Computed values

SrTiO3 in the perovskite structure with 2 Na and 2 Nb substituting for Sr and Ti, respectively, per 8 f.u. (solid solution modeled by a single SQS, zero applied stress, Cm space group, a ≤ b ≤ c in pseudocubic notation) was studied in DFT-LDA (remark: the same calculation in PBEsol on the r2SCAN+rVV10 structure missed its lab check; functionals give different space groups), where its optical dielectric constant along the a axis equals 6.03, its ε_∞ along b equals 6.10 and its high-frequency relative permittivity parallel to the c axis equals 6.10.
Within r²SCAN+rVV10, a Cl atom (bonded to 3 Ir of the surface) of reacted MoOCl4 (split into Cl3MoO (on Ir and O) and Cl (on Ir)) on Ir(111)-(2×2) with 0.25 ML of O in fcc sites (at a coverage of 0.98/nm²) (remark: other products may be lower) is found to have a shortest Cl(adsorbate)–Ir(surface) bond length of 2.45 angstrom, a largest Cl(adsorbate)–Ir(surface) bond distance of 2.54 angstrom and a vertical offset Δz from the highest non-H atom of the pre-adsorption surface of 0.7 angstrom.
Within HSE06 hybrid DFT, the Ir_As defect in α-diarsenic tritelluride in C2/m (Wyckoff position 4i, 6-fold coordinated by Te, average bond length 2.87 Å) (remark: a lower state may be missing; this method missed its lab check) is found to have an only stable charge state q of 0.00 e.
Within PBEsol on HSE06 geometries, Ag on Ga's site in wurtzite GaN in P63mc (charge -1, spin 1/2, about C3v symmetry, nucleus: N with 4 Ga at 1.96 Å, 5.35 Å from the atom with the most spin) is found to have an a_iso(¹⁴N) of 6.31 MHz, a ¹⁴N anisotropic hyperfine constant b (A∥ = a + 2b) of 0.40 MHz, an e²Qq/h (¹⁴N) of 0.08 MHz and a ∫(ρ↑ − ρ↓) dV over the atom's Voronoi cell of 0.011 electrons.
Within B3LYP-D4/C-PCM, the first transition state in the aqueous oxidation of the Ga-As bond of Ga(OH)2(H2O)-AsH2 (a cluster model of GaAs) by H2O2 with H3O⁺ (3 further explicit waters, etchant at 1 mol/L, its parts already together, multistep oxidation; at this point: Ga-O forms and H transfer) is found to have a Ga(central)–As(leaving) bond length of 2.427 angstrom, a magnitude of the imaginary wavenumber of 136 cm-1, a length of the forming Ga–O bond of 2.123 angstrom and an attack angle relative to the bond to the leaving group of 99 degrees.
Within PBEsol at r²SCAN's lattice, the Li_i–Ag_Zn center in B4 zinc monoxide (charge +1, Cs symmetry, local vibrational mode: the highest of 5) (remark: its lab check passed, but had no case like this) is found to have a harm. freq. of 681 cm-1.
Within r²SCAN+rVV10, an I atom (bonded to 2 Zr of the surface) of reacted TiI4 (split into I3Ti (on O and Zr) and I (on Zr)) on bare monoclinic ZrO2(-111) (coverage 0.75 per nm²) (remark: other products may be lower) is found to have a shortest I(adsorbate)–Zr(surface) bond length of 2.97 angstrom, a largest I(adsorbate)–Zr(surface) bond distance of 3.36 angstrom and a vertical offset Δz from the highest non-H atom of the pre-adsorption surface of 1.4 angstrom.
Within r²SCAN with a full core hole, an O atom (neighbours Ga at 1.80 Å (which has 3 O), Ga at 1.86 Å (4 O), Zn at 1.99 Å (4 O); 2.76 Å from the defect) at an O vacancy (charge +2; the missing O was bonded to 2 Ga and 1 Zn; nearest metals Ga at 2.1 Å, Zn at 2.6 Å, Zn at 3.0 Å, Ga at 3.3 Å and Zn at 3.4 Å) in gallium zinc oxide (amorphous, 1 Ga per 5 Zn) (remark: such values missed their lab check; a learned potential made the glass) is found to have a ΔE_onset (O K-edge XAS, relative to the same atom without the defect) of -0.53 eV and a defect-induced shift of the same atom's O K-edge absorption centroid of -0.06 eV.